Simulation summary

MS-B86bl run on Cu3Pd2 (#12) finished: N(E) within ~0.4 eV of EF = 0.454 states/eV per atom